Computed values

zinc-blende SiGe in F-43m, N on Si's site, an ordered alloy, net spin 1 μB at charge 0 and 0 μB at charge -1, in a metastable form at charge -1 | HSE06 (remark: the same atoms are lower as another defect; such energies were too low in their lab check) | vertical emission energy for recombination of a conduction band electron with the defect in charge state 0: 0.18 eV | vertical optical transition energy for electron ionization at q = -1: 0.25 eV | vertical emission energy for radiative capture of a hole by the defect in charge state -1: 0.84 eV | vertical absorption energy for exciting a valence band electron to the defect at charge 0: 0.91 eV
amorphous In-Ga-Zn-O (In:Ga:Zn = 1:2:1), O atom (bonded to 2 In and 1 Ga at 1.93 to 2.04 Å), pristine structure from quench run 3 | r2SCAN with semicore states (remark: such values missed their lab check; a learned potential made the glass; the sign means little, as η is near 1) | C_Q (e²qQ/h) of ¹⁷O: 6.03 MHz
amorphous In-Ga-Zn-O (In:Ga:Zn = 2:1:3), O atom (bonded to 2 In, 1 Ga and 1 Zn; to 1 In, 1 Ga and 2 Zn without the defect; 2.72 Å from the defect) at an O vacancy holding one H (charge -1; as H on metal; the missing O was bonded to 2 In and 2 Zn; nearest metals Zn at 1.9 Å, In at 1.9 Å, Zn at 2.3 Å, In at 2.6 Å and Zn at 3.7 Å) | HSE06 on r2SCAN geometries (remark: such values missed their lab check; a learned potential made the glass; it may ionize in a larger cell; metals trap two of the electrons, and in HSE06 such forms are almost never as stable as charge +1) | C_Q (e²qQ/h) of ¹⁷O: 3.85 MHz
OH-covered a-SiO₂ with 4.1 OH nm⁻², reaction O-H* + O-SiH(NMe2)2* → (O)2SiH(NMe2)* + HNMe2 (later ligand exchange; following O-H* + SiH(NMe2)3 → O-SiH(NMe2)2* + HNMe2; the grafted Si is bonded to one O of the surface), periodic surface cell, 1.45 nm² | ωB97M-V//r2SCAN+rVV10 (remark: r2SCAN+rVV10 missed its lab check on barriers; one patch of a glass that a learned potential made) | activation energy barrier (E_a): 0.55 eV | E_b,rev referenced to the adsorbed products: 0.71 eV
clean Cu(111), (cyclopentadienyl)tris(dimethylamido)hafnium adsorbed on a full inhibitor layer of HCOOH (bound by HCOOH → CHO2* + ½ H2; 6.7 per nm²), simulation cell cross-section 1.48 nm² | r2SCAN+rVV10 (remark: not checked against measurements) | energy change on adsorption of the intact molecule (negative if bound): -0.95 eV
aqueous Si-Si bond oxidation reaction Si(SiH₃)F₂-SiH₃ + H₂SO₅ (cluster model of silicon), stepwise oxidation mechanism, with 3 additional explicit waters, etchant as a preformed complex at 1 M | ωB97M-V/C-PCM//B3LYP-D4 (remark: this method missed its lab check; in ωB97M-V/SMD it lies below a neighboring minimum, so is no barrier from that side) | Gibbs free energy of the first transition state (Si-O bond formation and H transfer) relative to the separated reactants at 25 °C: 72.1 kJ mol⁻¹
second transition state in the aqueous cleavage of the Si-C bond of SiF3-CH3 (a cluster model of a low-k organosilicate) by acid hydrolysis with H3O⁺, 3 further explicit waters, etchant at 1 mol/L, associative path; at this point: Si-O forms and H transfer | B3LYP-D4/C-PCM | silicon–carbon separation along the bond to the leaving group: 1.864 Å | imag. freq. (abs. value): 73 cm-1 | forming Si–O bond distance: 2.699 Å | angle between the incoming and leaving groups at the reaction center: 78 °
the gas-phase reaction InCl3(NHMe2) → InCl3 + HNMe2 | a collision-limit estimate on PBE0-D3(BJ) (remark: not checked against measurements) | upper limit of log10 k∞ (k∞ in s⁻¹) at 200 °C: 2.7 | upper limit of log10 k∞ (k∞ in s⁻¹) at 300 °C: 5.4 | upper limit of log10 k∞ (k∞ in s⁻¹) at 400 °C: 7.3
wurtzite AlN with In on 4.17% of the cation sites and La on 4.17% of the cation sites, stress-free, one quasi-random Al44In2La2N48 cell | LDA (remark: the same calculation in r2SCAN+rVV10 missed its lab check) | ε∞ (E ⊥ c): 4.85 | ε_zz^∞ (z ∥ c): 5.02
amorphous In-Ga-Zn-O (In:Ga:Zn = 1:4:1), O atom (bonded to 1 In and 2 Ga; 3.39 Å from the defect) at interstitial H (charge +1; as a hydroxyl; nearest metals Ga at 2.4 Å, Ga at 2.5 Å, Ga at 2.6 Å, Ga at 2.6 Å and In at 2.7 Å) | LAK on r2SCAN geometries (remark: such values missed their lab check; a learned potential made the glass; the sign means little, as η is near 1) | C_Q (e²qQ/h) of ¹⁷O: 4.04 MHz
the reaction Ta(NH)I2* → Ta(HI)NI* on N-terminated ε-TaN(10-11) | r2SCAN+rVV10//rev-vdW-DF2 (remark: this method puts whole depositions too far uphill) | reaction energy with each species adsorbed separately: 2.14 eV
amorphous In-Zn oxide (In:Zn = 5:1), O atom (bonded to 3 In and 1 Zn; 3.29 Å from the defect) at an O vacancy (charge +2; the missing O was bonded to 2 In and 1 Zn; nearest metals In at 1.9 Å, Zn at 2.0 Å, In at 2.2 Å, In at 3.0 Å and In at 3.2 Å) | HSE06 on r2SCAN geometries (remark: such values missed their lab check; a learned potential made the glass; the structure isn't a minimum in HSE06) | C_Q (e²qQ/h) of ¹⁷O: 2.57 MHz
wz-AlN with a cation-site Y concentration of 8.33%, (0001) film, ε_xx = ε_yy = -2%, single SQS cell (Al₄₄Y₄N₄₈) | LDA (remark: not checked against measurements) | a-axis lattice constant: 3.086 Å | c-axis lattice constant: 5.059 Å
Langmuir–Hinshelwood step cyclo[C(CHCH)CHCHCHCH](a) + O(a) → cyclo[C(CHCH)CCHCHCH](a) + OH(a) over Rh(211) | RPBE//rev-vdW-DF2 (remark: not checked against measurements) | reaction energy with each species adsorbed separately: 0.15 eV
Al(CH₃CH(CH₂)CH₃)I2 adsorbed on Al-terminated Al₃Ta(110) | RPBE//rev-vdW-DF2 (remark: the same calculation in rev-vdW-DF2 missed its lab check) | adsorption energy, with more negative values meaning stronger binding: -0.97 eV | energy of formation from Al(s), CH₄(g), HI(g) and H₂(g): 0.26 eV
the Σ19 (116)[1-10] symmetric tilt grain boundary in bcc W | r2SCAN (remark: this method missed its lab check) | grain boundary formation energy: 2.741 J m⁻² | V_xs/A: 0.34 Å
gas-phase ion-pair formation e⁻ + Si(SiMe3)Cl3 → SiCl3⁻ + SiMe3⁺ + e⁻ | PBE0-D3(BJ)//ωB97X-D3(BJ) (remark: not checked against measurements) | thermochemical reaction threshold ΔE(0 K): 6.91 eV
the reaction Mo(CH3)Cl2* → Mo(CH3)Cl* + Cl* on Mo(110) | rev-vdW-DF2 (remark: this method missed its lab check) | E_a from the adsorbed reactant: 0.12 eV
gaseous W(C6H6), name: (benzene)tungsten | ωB97M-V//ωB97X-D3(BJ) (remark: the singlet is spin-contaminated, so the true gap may differ much; a ground state's spin is unsure) | singlet–triplet electronic energy gap (E_S − E_T): 0.08 eV
bulk crystalline CaF₂ in Fm-3m, etch reaction CaF2(s) + 2 Hacac(g) → Ca(acac)2(g) + 2 HF(g) | HSE06-D3(BJ)//r2SCAN+rVV10 (remark: only r2SCAN+rVV10 has a lab check's verdict) | total reaction energy per atom removed: 3.30 eV
the gas-phase dissociative ionization e⁻ + FeCpCl(CO)2 → FeCpCl(CO)⁺ + CO + 2 e⁻ | r2SCAN-D4//ωB97X-D3(BJ) (remark: not checked against measurements) | thermochemical reaction threshold ΔE(0 K): 8.98 eV
SiH₃CH₃* on Si-terminated NiSi₂(111) | r2SCAN+rVV10//rev-vdW-DF2 (remark: the same calculation in rev-vdW-DF2 missed its lab check on binding energies) | adsorption Gibbs free energy ΔG_ads(T, p) at T = 200 °C and p = 10 Pa, harmonic approximation: 0.77 eV | adsorption Gibbs free energy ΔG_ads(T, p) at T = 300 °C and p = 10 Pa, harmonic approximation: 0.98 eV | adsorption Gibbs free energy ΔG_ads(T, p) at T = 400 °C and p = 10 Pa, harmonic approximation: 1.18 eV
pristine C54-TiSi₂(001), reaction HfI4 → HfI3* + I*, simulation cell cross-section 1.57 nm² | optB88-vdW//r2SCAN+rVV10 (remark: r2SCAN+rVV10 missed its lab check on barriers; other bonds change too; the saddle may be that of another motion; the slab has a lower form) | surface reaction barrier starting from the adsorbed state: 0.43 eV | saddle-point energy relative to the isolated reactants: -4.10 eV
a parallel bilayer of InSe midway between AbbA BccB and AbbA CaaC stacking, at +1% biaxial strain, sites lettered from the bottom, anions in capitals | LDA (remark: not checked against measurements) | ΔE vs. AbbA BccB stacking: 23.04 meV per unit cell | van der Waals gap (distance between facing atomic planes): 3.006 Å